Computed values

polar orthorhombic Hf0.5Zr0.5O2 (space group 29) with a cation-site C fraction of 6.25%, zero stress, single Hf15Zr15C2O64 SQS, lowest-energy unconstrained switching path found, 32 f.u. reversed by HSE06 on r²SCAN+rVV10 geometries => calculated band gap (at the transition state) 4.9 eV
cubic rocksalt (B1) AlN with 41.7% yttrium substitution on the cation sublattice, zero pressure, one Al28Y20N48 SQS by HSE06 on r²SCAN+rVV10 geometries (remark: this method missed its lab check) => calculated band gap (counting any defect levels) 2.6 eV
Sn-doped polar orthorhombic (Pca2_1) HfO2 with Sn on 6.25% of the cation sites and uncompensated vacancies on 1.56% of the O sites, zero stress, single Hf30Sn2O63 SQS, lowest-energy unconstrained switching path found, 32 f.u. reversed by HSE06 on r²SCAN+rVV10 geometries (remark: the saddle is unconfirmed) => calculated band gap (at the transition state) 3.8 eV
antipolar orthorhombic (Pbca) ZrO2 with Si on 6.25% of the cation sites, with the dopants filling adjacent cation planes in turn, normal to the polar phase's b axis, stress-free, Zr30Si2O64 cell by GGA-PBEsol (remark: not checked against measurements) => calculated band gap (counting any defect levels) 3.6 eV
tetragonal P42/nmc HfO2 with Sc substituting 6.25% of the cation sites and F substituting 3.12% of the anion sites, zero pressure, one Hf30Sc2O62F2 SQS by DFT-LDA (remark: not checked against measurements) => calculated band gap (counting any defect levels) 4.5 eV
titanium-doped HfO2, antipolar orthorhombic phase (Pbca), dopant concentration 37.5% of cation sites, zero pressure, one Hf20Ti12O64 SQS by HSE06 on r²SCAN+rVV10 geometries (remark: not checked against measurements) => calculated band gap (counting any defect levels) 4.1 eV
4H-structured YScO3, P31c, stress-free by HSE06 on r²SCAN+rVV10 geometries (remark: not checked against measurements; the 4H hexagonal cell is probably only metastable; the 4H hexagonal cell's phonons weren't tested) => calculated band gap 5.7 eV
Mg/Ti co-substituted AlN in the layered hexagonal phase, kept flat, with cation-site fractions of 16.7% and 16.7%, respectively, zero pressure, one Al32Mg8Ti8N48 SQS by DFT-LDA (remark: the same calculation in HSE06 missed its lab check) => calculated band gap (counting any defect levels) 0.6 eV
Sr-doped m-Hf0.5Zr0.5O2 (P21/c), 3.12 cat% Sr, with 1.56% compensating O vacancies, lattice-matched to the polar phase's (001) plane under -2% biaxial strain, own minimum-energy orientation, cation disorder from a single Zr16Hf15SrO63 SQS by r²SCAN (remark: not checked against measurements) => calculated band gap (counting any defect levels) 4.3 eV
NaTaO3 (perovskite), (001) film at -3% biaxial strain, space group Pna21 by GGA-PBEsol (remark: not checked against measurements) => calculated band gap 2.8 eV
wurtzite-type ZnO with magnesium substituted on 33.3% of the cation sites, zero pressure, one Zn32Mg16O48 SQS by HSE (remark: this method missed its lab check) => calculated band gap (counting any defect levels) 3.3 eV
rutile TiO2 with 2 Sc for Ti and 1 O vacancy in 8 formula units, lowest arrangement found, (001) film at 0% biaxial strain, space group Imm2 by HSE06 on r²SCAN+rVV10 geometries (remark: not checked against measurements) => calculated band gap 3.9 eV
rutile TiO2 with 1 Er for Ti and 1 interstitial H in 8 formula units, lowest arrangement found, stress-free, space group P1 by DFT-LDA (remark: not checked against measurements; 4f levels left out) => calculated band gap 2.2 eV
Gd-doped layered hexagonal AlN (8.33% of cation sites, layers held flat), zero pressure, one Al44Gd4N48 SQS by r²SCAN (remark: the same calculation in HSE06 missed its lab check; 4f levels left out) => calculated band gap (counting any defect levels) 3.1 eV
monoclinic (P21/c) HfO2, clamped to the polar phase's (011) plane at -2% biaxial strain, in its own lowest orientation by HSE06 on r²SCAN+rVV10 geometries (remark: not checked against measurements) => calculated band gap 5.9 eV
rock salt GaN with Mg on 33.3% of the cation sites and Ta on 16.7% of the cation sites, stress-free, one quasi-random Ga24Mg16Ta8N48 cell by HSE06 on r²SCAN+rVV10 geometries (remark: this method missed its lab check) => calculated band gap (counting any defect levels) 2.6 eV
polar orthorhombic (Pca21) ZrO2 with Pb on 9.38% of the cation sites and compensating vacancies on 4.69% of the O sites, stress-free, one quasi-random Zr29Pb3O61 cell by HSE06 on r²SCAN+rVV10 geometries (remark: not checked against measurements) => calculated band gap (counting any defect levels) 4.0 eV
Hf-alloyed CaTiO3 perovskite with 3 Hf on the Ti sublattice per 8 formula units, single SQS, zero stress, space group P1 by GGA-PBEsol (remark: not checked against measurements) => calculated band gap 2.6 eV
polar orthorhombic (Pca21) Hf0.5Zr0.5O2 with Mg on 3.12% of the cation sites and compensating vacancies on 1.56% of the O sites, (111) film with ε_xx = ε_yy = +2% in the film plane, one Zr16Hf15MgO63 SQS supercell, homogeneous reversal, former spacer layers carrying the polarization afterwards and former polar layers acting as spacers by HSE06 on r²SCAN+rVV10 geometries (remark: another path to the same state is lower) => calculated band gap (at the transition state) 5.5 eV
wurtzite-type GaN with scandium substituted on 50% of the cation sites, (0001) film, equibiaxial strain +1%, one SQS realization (Ga24Sc24N48), lowest unconstrained path found for polarization switching in 48 f.u. by HSE06 on r²SCAN+rVV10 geometries => calculated band gap (at the transition state) 3.3 eV
P42/nmc-phase HfO2 whose cation sites are 6.25% Al and whose O sites are 1.56% vacant, the vacancies compensating the dopant, lattice-matched to the polar phase's (111) plane under -1% biaxial strain, own minimum-energy orientation, cation disorder from a single Hf30Al2O63 SQS by DFT-LDA (remark: not checked against measurements; the tetragonal cell is distorted, and is tetragonal only on average) => calculated band gap (counting any defect levels) 4.1 eV
polar orthorhombic (Pca21) ZrO2 with Er on 12.5% of the cation sites and compensating vacancies on 3.12% of the O sites, zero pressure, one Zr28Er4O62 SQS by HSE06 on r²SCAN+rVV10 geometries (remark: not checked against measurements; a more distorted form of the stress-free polar phase is lower; 4f levels left out) => calculated band gap (counting any defect levels) 4.9 eV
layered hexagonal (held flat) ZnO with Be on 16.7% of the cation sites, stress-free, one quasi-random Zn40Be8O48 cell by HSE06 on r²SCAN+rVV10 geometries (remark: this method missed its lab check) => calculated band gap (counting any defect levels) 3.2 eV
Ga/Cl co-substituted anatase TiO2 with 1 Ga on the Ti sublattice and 1 Cl on the O sublattice per 16 f.u., most stable of the configurations tested, unstressed, P1 space group by DD-PBE0 on r²SCAN+rVV10 geometries (remark: not checked against measurements) => calculated band gap 3.6 eV
(010)-oriented 180° domain boundary in polar orthorhombic Zr0.75Hf0.25O2, space group Pca2_1, with the tetragonal pattern kept and the polar layers shifted by half a cell, cations ordered with one Hf in each 12-atom cell by r²SCAN+rVV10 (remark: not checked against measurements) => calculated band gap (of a single domain, on the supercell's k-mesh) 4.5 eV, calculated band gap (with the walls, on the supercell's k-mesh) 4.4 eV, valence band edge relative to a single domain's 0.11 eV, conduction band edge relative to a single domain's -0.01 eV
Zr-alloyed SrTiO3 perovskite with 1 Zr on the Ti sublattice per 4 formula units, (110) epitaxial film at a biaxial misfit strain of +2%, P1 phase by DD-PBE0 on r²SCAN+rVV10 geometries (remark: not checked against measurements; for one orientation of the dopants) => calculated band gap 4.1 eV
(Al, Ta) co-doped rutile TiO2 with 1 Al and 1 Ta on Ti sites in 8 formula units, (001) film, biaxial strain ε = +2%, minimum-energy configuration among those sampled, Cm space group by HSE06 on r²SCAN+rVV10 geometries (remark: not checked against measurements) => calculated band gap 3.6 eV
rock salt Al0.83Sc0.17N with Y on 2.08% of the cation sites, stress-free, one quasi-random Al39Sc8YN48 cell by HSE06 on r²SCAN+rVV10 geometries (remark: this method missed its lab check) => calculated band gap (counting any defect levels) 3.2 eV
a parallel bilayer of H-MoTe2 in AbA BcB stacking, under a vertical pressure of 2 GPa, sites lettered from the bottom, anions in capitals by DFT-LDA (remark: not checked against measurements) => calculated band gap 0.7 eV
ZrO2 in the tetragonal P42/nmc phase with 37.5% tin substitution on the cation sublattice, zero pressure, one Zr20Sn12O64 SQS by HSE (remark: not checked against measurements; the tetragonal cell is distorted, and is tetragonal only on average) => calculated band gap (counting any defect levels) 5.0 eV
baddeleyite-type (P21/c) Hf0.25Zr0.75O2 with 6.25% of O sites left empty and no charge compensation of the vacancies, zero pressure, one Zr24Hf8O60 SQS by HSE06 on r²SCAN+rVV10 geometries (remark: not checked against measurements) => calculated band gap (counting any defect levels) 1.4 eV
wz-Al0.75Sc0.25N containing compensating V_cation (2.08% of cation sites) and V_N (2.08% of N sites), zero pressure, one Al35Sc12N47 SQS by DFT-LDA (remark: the same calculation in HSE06 missed its lab check) => calculated band gap (counting any defect levels) 1.3 eV